Q: What does DD-r²SCANH with spin-orbit coupling give for TeSe4 (Cc)?
A: The DD-r²SCANH direct–fundamental gap difference Eg,dir − Eg is 0.01 eV.

Task: estimate the AMSET without the carriers' screening of phonons (r²SCAN's bands fitted to HSE06's, with spin-orbit coupling) result for CuGaSeS (I212121).
Answer: relative contribution of polar optical phonons to hole scattering in the pure crystal at 600 K 96 %, p-type power factor anisotropy at 600 K (AMSET, best-axis peak over worst-axis value at the same doping) 1.1, peak thermoelectric power factor (PF) for holes along the most favorable axis calculated with AMSET at 600 K 25.9 μW/(cm K²), σ (p = 10¹⁹ cm⁻³, 600 K, AMSET) 27 S/cm and hole drift mobility μ computed using AMSET at a carrier density of 10¹⁹ cm⁻³ and 600 K 17 cm² V⁻¹ s⁻¹